Computed values

Calculations on Mn₆Nb₂TaV₃ in Cmmm, no. 65 with AM05 (remark: doubtful: it includes the strain energy of another functional's geometry) yield an E_mix (ref. NbVMn₂ and TaVMn₂, both P4/mmm) of 0.760 meV per atom.